Calculated properties

When monoclinic Na₂MgZnF₆ (P2₁/c) is calculated with r²SCAN shifted to the HSE06 gap, the long-wavelength limit of the optical refractive index n∞ is 1.39, the ε∞ is 1.94, the real refractive index (589 nm) is 1.40, the long-wavelength refractive-index anisotropy is 0.001, the birefringence at 589 nm is 0.001 and the Abbe number is 110.

We ran r²SCAN+rVV10 on Tl2U3S8 (C2/m) and found that its magnetization is 0.060 T and its degree of spin polarisation at the Fermi energy is 100 %.

When hexagonal Dy₈CoGa₃ (P6₃mc) is calculated with r2SCAN meta-GGA, the E_f is -0.46 eV per atom.

When orthorhombic Rb₇K₅O₆ (Amm2) is calculated with r²SCAN+rVV10, the splitting of the top two valence bands is 0.00 eV.

When tetragonal PaPuO₆ (I4/m) is calculated with r2SCAN meta-GGA, the calculated band gap Eg is 1.53 eV.

When monoclinic K₂PbNiO₄ (C2) is calculated with r²SCAN+U, the effective density of states in the valence band at 300 K is 1.2e+20 cm⁻³, the energy separation to the next valence band of the same spin is 0.29 eV and the energy distance to the opposite-spin VBM is 0.02 eV.

We ran r²SCAN+rVV10 on hexagonal Cs₂Rb₄BiSb (P6̄m2) and found that its E_f is -0.48 eV per atom.

When orthorhombic Zr₃Ru₄P₄ (Immm) is calculated with r2SCAN meta-GGA, the partial DOS of Zr 4d states at EF per eV and Zr atom is 0.47, the partial DOS of Ru 4d states at EF per eV and Ru atom is 0.58 and the partial DOS of P 3p states at EF per eV and P atom is 0.13.